Computed values

1. GaBr2I (C2/m): optB88-vdW (remark: doubtful: it includes the strain energy of another functional's geometry) ΔE_f -1.0 eV atom⁻¹
2. trigonal Sn5Ge10C (P3m1): r2SCAN meta-GGA ΔE_f 0.3 eV atom⁻¹
3. orthorhombic MnAg5 (Cmmm): r²SCAN+rVV10 (remark: doubtful: it includes the strain energy of another functional's geometry) ΔE_f 0.0 eV atom⁻¹
4. monoclinic Al2InGa5As7Sb (Pm): vdW-DF3-opt2 ΔE_f -0.3 eV atom⁻¹
5. monoclinic Sc2In2P3F3 (C2): rSCAN (remark: doubtful: it includes the strain energy of another functional's geometry) ΔE_f -1.9 eV atom⁻¹
6. triclinic PdAs2F12 (P-1): vdW-DF-cx (remark: doubtful: it includes the strain energy of another functional's geometry) ΔE_f -2.0 eV atom⁻¹
7. tetragonal Sr2Ti2Sb2OF2 (I4/mmm): AM05 (remark: doubtful: it includes the strain energy of another functional's geometry) ΔE_f -2.2 eV atom⁻¹
8. ScHfRuIn (P4mm): BEEF-vdW ΔE_f -0.5 eV atom⁻¹